Simulation summary

Within hybrid DFT (HSE06), indium diffusing interstitially in zirconium silicate [#141] (path: the lowest for long-range travel along one line, charge +3) (remark: a rival form or path lies close; not checked against measurements) is found to have a lowest principal value of the migration dipole tensor, P_saddle − ⟨P_ground⟩ with the ground state averaged over its orientations (positive when it dilates the lattice) of -21.3 eV, a middle eigenvalue of ΔP = P_saddle − ⟨P_ground state⟩, with ⟨ ⟩ the average over orientations (positive for lattice expansion) of 4.4 eV and a largest principal value of the saddle-point elastic dipole tensor relative to the orientationally averaged ground-state dipole tensor (positive for lattice expansion) of 6.8 eV.
Within rev-vdW-DF2, intralayer Mn interstitial in free-standing monolayer 2H-MoTe2 (remark: such values missed their lab check) is found to have an ε(0/1-) − Ev of 1.29 eV, an Ec − ε(0/1-) of -0.18 eV and a (0/-1) transition level referenced to vacuum of -3.79 eV.
Within r2SCAN with a full core hole, an O atom (neighbours Ga at 1.81 Å (which has 4 O), Zn at 1.99 Å (4 O), Zn at 2.00 Å (4 O), Zn at 2.20 Å (5 O)) in Ga-Zn-O in the amorphous phase (Ga:Zn at. ratio 1:5) (defect-free, melt-quenched sample 1, broadened by 1 eV, energy scale aligned to the experimental peak of ZnO) (remark: not checked against measurements; a learned potential made the glass) is found to have an O K-edge absorption intensity at the top of peak 1 of 2 (as a cross section) of 1.11 Mb and an absolute height of the 2nd of 2 peaks in the oxygen K-edge absorption spectrum of 0.34 Mb.
Within r2SCAN+rVV10, the reaction O-H* + ZrBr4 → O-ZrBr3* + HBr (first ligand exchange) on α-cristobalite SiO2(101) at a hydroxyl coverage of 4.9 nm⁻² (one OH per silanol Si) (simulation cell of area 1.63 nm²) (remark: this method missed its lab check on barriers) is found to have an intrinsic activation energy (adsorbed state to transition state) of 0.75 eV, a transition-state energy relative to the separated reactants of -0.36 eV, a reverse barrier from an intermediate of 0.62 eV and a maximum rise in energy from any state to a later one on the full reaction and desorption profile of 0.75 eV.
Within optB88-vdW//rev-vdW-DF2, the dissociation of adsorbed SiHCl3 into adsorbed SiHCl2 and Cl on Br-covered, Si-terminated tetragonal WSi2(112) (6.4 Br nm⁻²) (A = 1.24 nm²) (remark: the same calculation in rev-vdW-DF2 missed its lab check on clean surfaces' barriers; the layer has a lower arrangement that the search missed; the barrier may be too high, as the path starts above the reactants' lowest state; the surface itself rearranges; the layer rearranges into a higher form than its reference, and a lower one may exist) is found to have a transition-state energy referenced to the vapor-phase reactant of 1.55 eV and an ETS(covered) − ETS(clean), both relative to the gas phase of 1.49 eV.
The added Zr atom (originally bonded to 6 F) carrying 3 NMe2 (the surface has 3 F fewer) on β-ZrF4(100) with one added ZrF4 unit (cell area 1.54 nm²) was studied in r2SCAN+rVV10, where its Bader partial charge on the zirconium atom equals 2.57 e, its Σq_Bader over the ligands equals -1.41 e, its Δz(Zr), outward positive equals 0.63 angstrom, its d_min(Zr–surface) equals 2.21 angstrom and its no. of Zr-surface bonds left equals 3.
Within r2SCAN ΔSCF on r2SCAN+rVV10 geometries, a C atom (bonded to 2 H and 2 C) of intact adsorbed CpH on adsorbate-free Rh(111) (surface coverage 1.01 nm⁻²) (remark: its lab check passed, but had no case like this) is found to have a BE(C 1s) relative to the Fermi edge with single-line experimental calibration of 284.21 eV.
Within hybrid DFT (HSE06), an In vacancy in the interface region of HfO2 on In-terminated InAs(001) (6.7 Å into the InAs from interface 2, the lower cation-terminated (001) face of InAs against HfO2, at a site bonded to 4 As) (remark: one site in one model; one charge is only metastable; the defect moves or rebonds away from this site; this method missed its lab check) is found to have a thermodynamic charge transition level ε(+1/-3) referenced to the InAs valence band maximum of 0.59 eV, an E_CBM(InAs) − ε(+1/-3) of -0.34 eV, a +1/-3 trap level above the valence band edge of amorphous HfO2 of 2.67 eV and a trap level (+1/-3) below EC of a-HfO2 of 2.89 eV.
Se_N in beta-silicon nitride (+1 charged defect at the 2c N site on the threefold rotation axis) was studied in HSE06 (partly with r2SCAN force constants) + T-matrix (remark: not checked against measurements; the defect's scattering is probably a little low; a charged defect's resonance can depend on the cell's size; this method makes the pure crystal's conductivity far too high), where its frequency of the lowest phonon-scattering resonance, sharp or broad, determined from scattering phase shifts equals 3.6 THz.
An In atom (bonded to 5 O; 3.33 Å from the defect) at interstitial H (charge +1; as a hydroxyl; nearest metals Ga at 2.4 Å, In at 2.6 Å, Zn at 2.9 Å, In at 3.1 Å and In at 3.2 Å) in amorphous InGaZnO_x (In/Ga/Zn molar ratio 5/1/6) was studied in LAK on r2SCAN geometries (remark: such values missed their lab check, which had only other elements; a learned potential made the glass; the sign means little, as η is near 1), where its C_Q (e²qQ/h) of ¹¹⁵In equals 175 MHz.
Within r2SCAN ΔSCF on r2SCAN+rVV10 geometries, a surface Ta atom (bonded to H and 3 N, and to 2 C and S of the adsorbate; 0.1 Å above the adsorbate-free surface's top heavy atom) beside reacted EtSH (split into C2H5 (on Ta), S (on Ta) and H (on Ta)) on bare θ-TaN(0001), ending in Ta (surface coverage 1.12 nm⁻²) (remark: its lab check passed, but had no case like this; the surface is metastable, as it has a lower form; its calibration, in a metal, may not carry over; other products may be lower) is found to have a BE(Ta 4f7/2) relative to the Fermi edge with single-line experimental calibration of 23.23 eV.
The reaction Ge-Se + NH3 → Ge-NH2 + H-Se of one molecule with one Ge-Se bond in amorphous GeSe2 (at one 2.4 Å bond picked for a low transition state, with the attacked Ge bonded to 4 Se, and the leaving Se to 2 Ge at an angle of 79° to the bond) was studied in PBE0-D3(BJ) on r2SCAN+rVV10 geometries (remark: not checked against measurements; a learned potential made the glass), where its relative energy ΔE of the reactant complex (free gas + empty glass = 0) equals -0.48 eV.